Computed values

Q: What does r²SCAN give for LiCo$_2$S$_4$ [Fd-3m]?
A: The magnetic moment is 0.00 μB per atom.

Q: What does r²SCAN give for YbAu [Pnma]?
A: The magnetic moment is 0.00 μB per atom.

Task: estimate the r²SCAN result for RbSnTaO5 [P21/m].
Answer: magnetic moment 0.00 μB per atom

Q: What does r2SCAN+rVV10 give for Hf$_3$Se$_2$S$_4$ [C2/m]?
A: The magnetic moment is 0.00 μB per atom.

Task: estimate the r2SCAN+rVV10 result for KCaBi [F-43m].
Answer: magnetic moment 0.00 μB per atom

Task: estimate the r2SCAN+rVV10 result for SrCaCu$_4$S$_4$ [P2$_1$/m].
Answer: magnetic moment 0.00 μB per atom

Q: What does PBE give for Mn$_5$Pt$_3$Sb$_4$ [P-43m]?
A: The magnetic moment is 1.08 μB per atom.

Task: estimate the r²SCAN result for Na$_2$LiAs [F-43m].
Answer: magnetic moment 0.00 μB per atom

Task: estimate the optB86b-vdW result for lutetium sesquiselenide [C2/m].
Answer: magnetic moment 0.00 μB per atom

Task: estimate the r2SCAN+rVV10 result for RbK5O2Cl2 [Amm2].
Answer: magnetic moment 0.00 μB per atom

Task: estimate the PBE result for Sc$_4$GaAl [P-6m2].
Answer: magnetic moment 0.09 μB per atom

Q: What does r2SCAN+U give for CrRh$_2$VO$_6$ [P2$_1$]?
A: The magnetic moment is 0.50 μB per atom.

Q: What does r2SCAN+U give for Tl$_4$Cr$_8$O$_{23}$(O$_2$) [Cm]?
A: The magnetic moment is 0.00 μB per atom.

Q: What does r2SCAN+U give for Cs$_2$MnP$_2$O$_7$ [Cm]?
A: The magnetic moment is 0.00 μB per atom.

Task: estimate the r2SCAN+U result for NiCoF$_4$ [I4$_1$md].
Answer: magnetic moment 0.00 μB per atom

Task: estimate the r²SCAN result for CaZr$_2$OsCu$_2$ [P-3m1].
Answer: magnetic moment 0.00 μB per atom